We ran r2SCAN meta-GGA on a dilute solid solution of sulfur in platinum manganese [P4/mmm] (remark: it replaces Pt; with a chemical potential of -1.32 eV for the replaced atom) and found that its dissolution energy from the elemental solute is 1.64 eV.
When a dilute solid solution of bismuth in ε-nickel nitride is calculated with r2SCAN meta-GGA (remark: it replaces Ni; with a chemical potential of 0.0 eV for the replaced atom), the dissolution energy from the elemental solute is 3.48 eV.
We ran r2SCAN meta-GGA on a dilute As solute in Y2RhSi2 [C2/m] (remark: it replaces Si; with a chemical potential of -1.41 eV for the replaced atom) and found that its dissolution energy from the elemental solute is -2.28 eV.
When a dilute solid solution of tin in Ir₃Se₈ [R3̄] is calculated with r2SCAN meta-GGA (remark: it replaces Se; with a chemical potential of -0.08 eV for the replaced atom), the dissolution energy from the elemental solute is -1.05 eV.
We ran r2SCAN meta-GGA on a dilute solid solution of indium in diiron silicide [P3̄m1] (remark: it replaces Si; with a chemical potential of -0.39 eV for the replaced atom) and found that its dissolution energy from the elemental solute is 2.61 eV.
When a dilute solid solution of barium in orthorhombic dicobalt silicide is calculated with r2SCAN meta-GGA (remark: it replaces Si; with a chemical potential of -0.96 eV for the replaced atom), the dissolution energy from the elemental solute is 6.68 eV.
When a dilute Si solute in Nb4N5 [I4/m] is calculated with r2SCAN meta-GGA (remark: it replaces Nb; with a chemical potential of -2.73 eV for the replaced atom), the dissolution energy from the elemental solute is -0.09 eV.
When a dilute solid solution of silicon in β-Mn-type Mo₃Al₂C is calculated with r2SCAN meta-GGA (remark: it replaces Al; with a chemical potential of -0.44 eV for the replaced atom), the dissolution energy from the elemental solute is -0.22 eV.
When a dilute solid solution of aluminum in BaAu₂ [P6/mmm] is calculated with r2SCAN meta-GGA (remark: it replaces Au; with a chemical potential of -0.87 eV for the replaced atom), the dissolution energy from the elemental solute is -0.16 eV.
When a dilute solid solution of silicon in FePd₂Se₂ [Ibam] is calculated with r2SCAN meta-GGA (remark: it replaces Se; with a chemical potential of -0.63 eV for the replaced atom), the dissolution energy from the elemental solute is -0.84 eV.
We ran r2SCAN meta-GGA on a dilute V solute in ThCr2Si2-type BaRu2As2 [I4/mmm] (remark: it replaces Ru; with a chemical potential of -0.48 eV for the replaced atom) and found that its dissolution energy from the elemental solute is -0.07 eV.
We ran r2SCAN meta-GGA on a dilute solid solution of zinc in eta2-CuAl (remark: it replaces Al; with a chemical potential of -0.26 eV for the replaced atom) and found that its dissolution energy from the elemental solute is -0.16 eV.
We ran r2SCAN meta-GGA on a dilute solid solution of manganese in TiW [Fd3̄m] (remark: it replaces Ti; with a chemical potential of 0.0 eV for the replaced atom) and found that its dissolution energy from the elemental solute is -0.04 eV.
We ran r2SCAN meta-GGA on a dilute solid solution of cobalt in omega-phase zirconium (remark: it replaces Zr) and found that its dissolution energy from the elemental solute is 0.70 eV, its enthalpy of solution at saturation is 1.34 eV, its solute misfit volume is -9.7 Å³ per solute atom and its magnetic moment of the solute atom is 1.7 Bohr magnetons.
We ran r2SCAN meta-GGA on a dilute solid solution of silicon in La₃V₂N₆ [I4/mmm] (remark: it replaces V; with a chemical potential of -2.29 eV for the replaced atom) and found that its dissolution energy from the elemental solute is -1.00 eV.
When a dilute solid solution of tin in BaAs₃ [C2/m] is calculated with r²SCAN+rVV10 (remark: it replaces As; with a chemical potential of -0.2 eV for the replaced atom), the dissolution energy from the elemental solute is -0.19 eV.
When a dilute solid solution of arsenic in calcium ruthenium trioxide [Pnma] is calculated with r2SCAN meta-GGA (remark: it replaces Ru; with a chemical potential of -1.4 eV for the replaced atom), the dissolution energy from the elemental solute is -1.54 eV.
We ran r2SCAN meta-GGA on dilute C on the Si site (C_Si) in CoNi₃Si₈ [Pm3̄m] (remark: with a chemical potential of -0.21 eV for the replaced atom) and found that its dissolution energy from the elemental solute is 4.10 eV.
When a dilute Mn solute in Cr [Im-3m] is calculated with r2SCAN meta-GGA (remark: it replaces Cr), the dissolution energy from the elemental solute is 0.23 eV, the enthalpy of solution at saturation is 0.23 eV, the solute misfit volume is 0.2 Å³ per solute atom and the magnetic moment of the solute atom is 3.3 Bohr magnetons.
We ran r2SCAN meta-GGA on a dilute Sn solute in TiVMn2 [P4/mmm] (remark: it replaces Ti; with a chemical potential of -0.21 eV for the replaced atom) and found that its dissolution energy from the elemental solute is -0.06 eV.
We ran r2SCAN meta-GGA on a dilute solid solution of aluminum in Nb₃VS₆ [P6₃22] (remark: it replaces V; with a chemical potential of -2.85 eV for the replaced atom) and found that its dissolution energy from the elemental solute is -2.02 eV.
We ran r2SCAN meta-GGA on a dilute solid solution of magnesium in γ′-Cu₃Al (remark: it replaces Al; with a chemical potential of -0.69 eV for the replaced atom) and found that its dissolution energy from the elemental solute is -0.02 eV.
We ran r2SCAN meta-GGA on a dilute solid solution of arsenic in face-centered tetragonal indium (remark: it replaces In) and found that its dissolution energy from the elemental solute is 0.44 eV, its enthalpy of solution at saturation is 1.22 eV and its solute misfit volume is -3.2 Å³ per solute atom.
We ran r²SCAN+rVV10 on a dilute solid solution of platinum in Ti₃Te₄ [C2/m] (remark: it replaces Te; with a chemical potential of -1.14 eV for the replaced atom) and found that its dissolution energy from the elemental solute is 0.28 eV.
When a dilute Cr solute in Ti2AlN [P63/mmc] is calculated with r2SCAN meta-GGA (remark: it replaces Al; with a chemical potential of -0.78 eV for the replaced atom), the dissolution energy from the elemental solute is 0.68 eV.
When a dilute solid solution of antimony in rock-salt tantalum carbide [Fm3̄m] is calculated with r2SCAN meta-GGA (remark: it replaces Ta; with a chemical potential of -1.38 eV for the replaced atom), the dissolution energy from the elemental solute is 4.73 eV.
We ran r2SCAN meta-GGA on a dilute Cu solute in MnB4 [Pnnm] (remark: it replaces B; with a chemical potential of -0.09 eV for the replaced atom) and found that its dissolution energy from the elemental solute is 2.45 eV.
When a dilute solid solution of aluminum in AlB2-type titanium diboride is calculated with r2SCAN meta-GGA (remark: it replaces Ti; with a chemical potential of -3.35 eV for the replaced atom), the dissolution energy from the elemental solute is 0.09 eV.
When dilute B on the Si site (B_Si) in orthorhombic platinum silicide [Pnma] is calculated with r2SCAN meta-GGA (remark: with a chemical potential of -0.44 eV for the replaced atom), the dissolution energy from the elemental solute is 0.90 eV.
When a dilute solid solution of strontium in Y₅Ru₂ [C2/c] is calculated with r2SCAN meta-GGA (remark: it replaces Y; with a chemical potential of -0.26 eV for the replaced atom), the dissolution energy from the elemental solute is 0.76 eV.
When a dilute In solute in LiTbGe [P-62m] is calculated with r2SCAN meta-GGA (remark: it replaces Ge; with a chemical potential of -2.46 eV for the replaced atom), the dissolution energy from the elemental solute is -1.31 eV.
We ran r2SCAN meta-GGA on a dilute solid solution of copper in Y₅Sn₃ [P6₃/mcm] (remark: it replaces Sn; with a chemical potential of -2.31 eV for the replaced atom) and found that its dissolution energy from the elemental solute is 0.14 eV.